Within r2SCAN+rVV10, K3SbTe4 (I-43m) is found to have a magnetization M of 0.00 μB/atom. KLuS2 (R-3m) was studied in HSE, where its magnetization M equals 0.00 μB/atom. Within GGA-PBEsol, Li6Zr2Pt4Cd3 (I4/mmm, #139) is found to have a magnetization M of 0.00 μB/atom. K2(ClF4)(HF2) (P-1, #2) was studied in HSE, where its magnetization M equals 0.00 μB/atom. InAlTe3 (R3m) was studied in r2SCAN+rVV10, where its magnetization M equals 0.00 μB/atom. Within r2SCAN+rVV10, Na7InS3 (I4/mmm) is found to have a magnetization M of 0.00 μB/atom. RuOs3Si4 (R3, #146) was studied in r²SCAN, where its magnetization M equals 0.00 μB/atom. Within r²SCAN, BiAsO3 (P41, #76) is found to have a magnetization M of 0.00 μB/atom. Within r²SCAN, PrNi2As2 (P4/nmm) (remark: 4f moments left out) is found to have a magnetization M of 0.00 μB/atom. Within r²SCAN, HgBe2F6 (C2/c, #15) is found to have a magnetization M of 0.00 μB/atom. CuZn2GaTe4 (I-42m) was studied in HSE, where its magnetization M equals 0.00 μB/atom. Within r²SCAN, TiCu4Au (F-43m, #216) is found to have a magnetization M of 0.00 μB/atom. Ac2C2I (P3121, #152) was studied in GGA-PBEsol, where its magnetization M equals 0.00 μB/atom. ZnBeTe2 (Pmc21, #26) was studied in r2SCAN+rVV10, where its magnetization M equals 0.00 μB/atom. Within r²SCAN, HfTaZn4 (F-43m, #216) is found to have a magnetization M of 0.00 μB/atom. Within r²SCAN, Ni5CuGaTe2 (I4mm) (remark: the magnetic order is undecided) is found to have a magnetization M of 0.00 μB/atom.